Within HSE06 hybrid DFT, a barium substitutional on hafnium paired with a strontium substitutional on hafnium in baddeleyite-type hafnium oxide (remark: the host may rearrange around Ba_Hf(0)) is found to have a binding energy (positive if they attract) (Ba_Hf(0) + Sr_Hf(-2) → Ba_Hf–Sr_Hf(-2)) of 0.85 eV.